Calculated properties

ZrB2 (space group P6/mmm, No. 191), AlB2-type phase, under pure shear stress on (11-22) along [11-2-3] by r2SCAN meta-GGA -> length of the most stretched B–B bond at 0% shear strain 1.829 Å, length of the most stretched B–B bond at 1.4% shear strain 1.838 Å, length of the most stretched B–B bond at 3.5% shear strain 1.853 Å, length of the most stretched B–B bond at 7% shear strain 1.880 Å, length of the most stretched B–B bond at 10.5% shear strain 1.911 Å, length of the most stretched B–B bond at 14% shear strain 1.943 Å